Calculated properties

DFT (r2SCAN) predicts that the interface between ScAu and H-terminated diamond (111) has an interface energy per unit area of 0.15 J/m2.
DFT (r2SCAN) predicts that ZrAl3 on 6H-SiC(000-1) has an interface energy per unit area of 1.81 J/m2.
DFT (r2SCAN) predicts that the interface between ScSb and GaSb (110) has an interface energy per unit area of 0.67 J/m2.
DFT (r2SCAN) gives LaIr5 on 3C-SiC(110) an interface energy per unit area of 0.81 J/m2.
DFT (r2SCAN) predicts that the interface between PtIn2 and β-Ga2O3 (-201) has an interface energy per unit area of 1.20 J/m2.
DFT (r2SCAN) predicts that the interface between La and α-Ga2O3 (0001) has an interface energy per unit area of -7.50 J/m2.
DFT (r2SCAN) gives the interface between ZrNi2Ga and BeTe (001) an interface energy per unit area of 0.31 J/m2.
DFT (r2SCAN) predicts that the interface between RhPb2 and GaN (0001) has an interface energy per unit area of 1.59 J/m2.